According to LDA, wurtzite-structure AlN with 41.7% of its cation sites occupied by Sc (film orientation (0001), biaxial strain +2%, one Al₂₈Sc₂₀N₄₈ SQS, switching path: uniform, via layered hexagonal) (remark: the same calculation in r2SCAN+rVV10 missed its lab check; real films switch at far lower fields) has an intrinsic coercive field for forward switching, from the steepest slope of the energy path of 3.2 MV/cm and an intrinsic coercive field for backward switching, from the steepest slope of the energy path of 3.4 MV/cm.
At the PBEsol level, Hf₀.₅Zr₀.₅O₂:Mg (Pca2₁, 3.12% cation-site substitution, 1.56% of O sites vacant for charge balance) ((111) film with εxx = εyy = +1% in the film plane, one Zr₁₆Hf₁₅MgO₆₃ SQS supercell, homogeneous reversal, former spacer layers carrying the polarization afterwards and former polar layers acting as spacers) (remark: the same calculation in r2SCAN+rVV10 missed its lab check; another path to the same state is lower; real films switch at far lower fields) shows an intrinsic coercive field for forward switching, from the steepest slope of the energy path of 11.8 MV/cm and an intrinsic coercive field for backward switching, from the steepest slope of the energy path of 10.2 MV/cm.